| Crystal | System | Method | Bader charge of the reacting Cu atom at the transition state [e] | Bader charge of the reacting Ru atom at the transition state [e] |
|---|---|---|---|---|
| bare copper(111) | reaction Ru(EtCp)2 → Ru(EtCp)* + EtCp* (Ru(EtCp)2 = bis(ethylcyclopentadienyl)ruthenium) at a full inhibitor layer of 1,3-diisopropylimidazol-2-ylidene (bound by IiPr → IiPr*; 1.3 per nm²), surface cell area 1.48 nm² | r²SCAN+rVV10 | 0.09 | 0.38 |